In experiments on Ga2S (hexagonal), the density is 4.18 g/cm³. According to r2SCAN+rVV10, Ga2S [P-3m1] has a crystal density of 5.17 g/cm³, an E$_{compound}$ − E$_{competing}$ phases of 245 meV/atom, a cohesive energy (E$_{coh}$) of 3.32 eV/atom and a density of states at the Fermi energy of 0.28 per eV per atom.
At the r2SCAN meta-GGA level, LiMo$_{2}$S$_{4}$ [I4$_{1}$22] shows a crystal density of 4.13 g/cm³, an E$_{compound}$ − E$_{competing}$ phases of 239 meV/atom, a cohesive energy (E$_{coh}$) of 4.36 eV/atom and a density of states at the Fermi energy of 0.37 per eV per atom.